rearranged form of amorphous Si3N4 with F and NH, one impact of a neutral 25 eV Br atom, incident along the normal, aimed at a point 0.1 Å from the highest Si atom, on a line that passes 0.69 Å from F 0.6 Å above the top and 0.10 Å from Si 0.8 Å below the top, slab at 0 K, at the moment of the greatest force on the projectile by PBEsol on r2SCAN geometries (remark: not checked against measurements; one trajectory, not a mean; a learned potential made the glass) → potential energy change ΔE$_{pot}$ from the resting slab and far-off projectile 4.58 eV